Computed values

cubic In2O3, defect pair of Hf at the In position and N at the O position (HfIn–NO), charge 0, on the In site with 6 O at 2.13 to 2.23 Å, atom: Hf with 1 N at 2.07 Å and 5 O at 2.07 to 2.21 Å, part of the defect by HSE06 ΔSCF on r2SCAN geometries (remark: such values missed their lab check, which had only other elements; the frozen core may make Hf's shifts 10 to 20% too large) => Hf 4f core-level binding energy shift relative to substitutional Hf on the In site in charge state +1 -0.86 eV
gallium zinc oxide (amorphous, 1 Ga per 1 Zn), O atom (bonded to 3 Zn; 3.08 Å from the defect) at an O vacancy holding one H (charge +1; as H on metal; the missing O was bonded to 2 Ga and 1 Zn; nearest metals Ga at 1.8 Å, Zn at 2.0 Å, Ga at 2.8 Å, Ga at 3.5 Å and Ga at 3.6 Å) by HSE06 on r2SCAN geometries (remark: such values missed their lab check; a learned potential made the glass) => oxygen-17 quadrupolar coupling C_Q 3.21 MHz
C in Fd-3m, Se on C's site, charge +1, 1 unpaired electron by r2SCAN => distance of the selenium atom from its nominal lattice position 0.15 Å
ordered Mg0.5Zn0.5Se in #115, As at the Mg position (AsMg), chemically ordered alloy by HSE06 => 0–0 transition energy for hole capture starting from charge state 0 1.99 eV, lattice reorganization energy λ (h⁺ capture, initial q = 0) 0.99 eV, average phonon energy ⟨ħω⟩ for hole trapping at a defect of charge 0 16 meV, lower bound on the Huang–Rhys factor S for hole capture in charge state 0 63.0, classical hole capture barrier from the configuration coordinate diagram (initial charge 0) 0.25 eV, peak photon energy emitted if hole capture by the 0 charge state is radiative 1.00 eV